| Compound | Space group | Case | Functional | Remark | Result | expt. |
|---|---|---|---|---|---|---|
| Cs$_{2}$NaInI$_{4}$ (cesium sodium indium iodide) | P2/m | (001) plane strained biaxially by +3% | LDA | - | energy relative to the unstrained cell 3.314 meV/atom; mean in-plane stress, positive in tension 0.400 GPa | - |
| half-Heusler SnPdZr | - | - | GW (G₀W₀@PBEsol) | - | calculated band gap 0.7 eV | - |
| CuMg$_{3}$S$_{3}$Se | Cm | - | HSE06 | - | calculated band gap 0.0 eV | - |
| NaInO2 | I-42d | - | HISS | doubtful: it relaxed to a cell whose proportions differ from the given one's by over 8% | calculated smallest direct gap 3.940 eV | NaInO2 (R-3m): band gap = 3.9 eV (powder) |